[r2SCAN meta-GGA] HfN (space group Fm-3m), O trapped at a vacancy of N, O next to 6 Hf: shortest oxygen-hafnium distance = 2.33 Å, distance from O to the nearest ideal N lattice site (vacant) = 0.00 Å